Simulation summary

Within HSE06 on r2SCAN geometries, an O atom (bonded to 2 Ga; 3.54 Å from the defect) at an O vacancy holding two H (charge +2; as one H on metal and a hydroxyl; the missing O was bonded to 2 Ga and 1 Zn; nearest metals Ga at 1.8 Å, Ga at 1.9 Å, Zn at 3.2 Å, Ga at 3.4 Å and Ga at 3.5 Å) in a-GaZnO (Ga:Zn = 2:1) (remark: such values missed their lab check; a learned potential made the glass) is found to have a nuclear quadrupole coupling constant C_Q of ¹⁷O of -5.07 MHz.

Within r2SCAN on HSE06 geometries, the Ca-N pair (Ca_{Hf}–N_{O}) in monoclinic hafnium oxide (charge -2, spin 1/2, on the O site with 4 Hf at a mean 2.20 Å, about C1 symmetry, nucleus: O with 3 Hf at 2.04 to 2.17 Å, 2.77 Å from the atom with the most spin) (remark: in a test radical the isotropic part was over 25% off the all-electron value) is found to have a ¹⁷O A_iso of -11.1 MHz and an A_dip(¹⁷O) (A∥ = A_iso + 2A_dip) of -6.25 MHz.

Within r²SCAN, an In atom (with a share of the trapped electrons; neighbours O at 2.07, 2.11 and 2.15 Å; nearest metal In at 2.94 Å; 3.76 Å from the defect) at an O vacancy holding one H (charge -1; as H on metal; the missing O was bonded to 3 In and 1 Zn; nearest metals In at 1.8 Å, In at 2.3 Å, Zn at 2.7 Å, In at 3.7 Å and In at 3.8 Å) in a-InZnO (In:Zn = 2:1) (remark: a learned potential made the glass; it may ionize in a larger cell; metals trap two of the electrons, and in HSE06 such forms are almost never as stable as charge +1) is found to have a defect-induced increase in the s-electron population of the atom's sphere of 0.20.

Ag in an interstitial position (Ag_{i}) in alpha-alumina (charge-state-specific ground-state geometry) was studied in HSE (remark: the same atoms are lower as another defect; not checked against measurements), where its formation energy relative to the unstrained crystal at -1.5% hydrostatic volume strain, charge +1, Fermi energy at the valence band edge equals 455 meV, its formation energy relative to the unstrained crystal at +1.5% hydrostatic volume strain, charge +1, Fermi energy at the valence band edge equals -440 meV, its strain-induced shift in formation energy under -2% in-plane biaxial strain on (001), q = +1, EF = E_VBM equals 778 meV, its strain-induced shift in formation energy under +2% in-plane biaxial strain on (001), q = +1, EF = E_VBM equals -542 meV, its formation enthalpy change of the defect in charge state +1 with uniaxial loading along [100] to -1% strain, preferred orientation, Fermi energy at the valence-band edge equals 136 meV and its formation enthalpy change of the defect in charge state +1 with uniaxial loading along [100] to +1% strain, preferred orientation, Fermi energy at the valence-band edge equals -111 meV.